First-principles data

We ran r2SCAN ΔSCF on r2SCAN+rVV10 geometries on a Zr atom (in C9H24N3Zr; bonded to 3 N, and to 2 O of the surface) of the adsorbed product of the step O-H* + Zr(NEtMe)4 → O-Zr(NEtMe)3* + HNEtMe on hydroxylated hexagonal La2O3(0001), with 10.0 OH per nm² (coverage 0.83 per nm²) (remark: not checked against measurements; one of several forms of this termination; the surface is metastable, as it has a lower form; the product may have lower forms; less sure for a transition metal in a compound) and found that its initial-state part of the Zr 3d5/2 shift (relative to Zr bonded to 4 N in gaseous Zr(NEtMe)4) is -0.48 eV.